DFT results

ZrAgAl in P-6m2, +0.75% uniaxial strain along [0001] / MACE-MPA-0 (machine-learned potential) / E_strained − E_unstrained: 0.308 meV/atom / uniaxial stress (tension positive): 0.696 GPa
Al4CO4 in Cmc21, +1% uniaxial strain along [010] / r2SCAN+D3(BJ)-ATM / E_strained − E_unstrained: 0.505 meV/atom / uniaxial stress (tension positive): 1.320 GPa
Lu2OSeF2 in R-3m, -2% biaxial strain in the (11-20) plane / PBEsol / E_strained − E_unstrained: 7.851 meV/atom / direction-averaged in-plane stress σ_ip (positive for tension): -4.531 GPa
SnB2TiO6 in R-3, +1.6% biaxial strain in the (11-20) plane / r2SCAN / E_strained − E_unstrained: 3.961 meV/atom / direction-averaged in-plane stress σ_ip (positive for tension): 3.482 GPa
TiS in P-6m2, +1.5% shear strain between [1-100] and [0001] / MACE-MPA-0 (machine-learned potential) / E_strained − E_unstrained: 1.133 meV/atom / shearing stress: 1.616 GPa
HfSnS4 in P3m1, -1.5% biaxial strain in the (0001) plane / r2SCAN+D3(BJ) / E_strained − E_unstrained: 5.906 meV/atom / direction-averaged in-plane stress σ_ip (positive for tension): -2.752 GPa
CdCN2 in R-3m, +1.5% uniaxial strain along [11-20] / PBEsol / E_strained − E_unstrained: 0.714 meV/atom / uniaxial stress (tension positive): 1.163 GPa
NbW2Mo9 in Immm, +1.5% biaxial strain in the (010) plane / r2SCAN+SOC (remark: doubtful) / E_strained − E_unstrained: 9.769 meV/atom